First-principles data

tetragonal In2GaP2As (space group I-4m2, tetragonal); DFT-HSE06; theoretical smallest direct gap 1.227 eV